compound & symmetry & method & remark & energy of mixing from CuCoSnSe4 and CuCoTiSe4 in the Imma structure [meV/atom] \\
\hline
Cu₂Co₂TiSnSe₈ & C2/m & PBEsol & doubtful: the cell and its end members may not have kept one structure & 9.331 \\